Computed values

ZnSc2Hf in P4/mmm, tetragonal (in the MgSc2Hf lattice) was studied in WC, where its DOS near EF (about ±0.2 eV) equals 1.201 states/eV per atom and its average Fermi velocity equals 2.141 10⁵ m/s.
Within r²SCAN, Mo5CuAl2 in P-4m2, tetragonal is found to have a DOS near EF (about ±0.2 eV) of 0.576 states/eV per atom.
Hf3VCN3 in Pmmm, orthorhombic (in the Hf3TiCN3 lattice) was studied in SCAN+rVV10 (remark: doubtful: the run may have ended in a false, metastable or unconverged electronic or spin state), where its DOS near EF (about ±0.2 eV) equals 0.468 states/eV per atom and its max. atomic spin moment ms equals 0.042 μ_B.
CuTiSn in P6_3mc, hexagonal was studied in r2SCAN-L, where its DOS near EF (about ±0.2 eV) equals 0.577 states/eV per atom.
Fe2Pt2Al in C2/m was studied in TASK, where its DOS near EF (about ±0.2 eV) equals 0.498 states/eV per atom, its spin polarization P close to the Fermi level equals -41.28 % and its max. atomic spin moment ms equals 3.171 μ_B.
Ag5Cu in P-3m1, trigonal was studied in optB88-vdW, where its DOS near EF (about ±0.2 eV) equals 0.274 states/eV per atom.
CaZnSi in C2/m (on the lattice of CaZnAl) was studied in N12, where its DOS near EF (about ±0.2 eV) equals 0.322 states/eV per atom.
Within HSE, AuCu in Pm-3m, cubic is found to have a DOS near EF (about ±0.2 eV) of 0.230 states/eV per atom.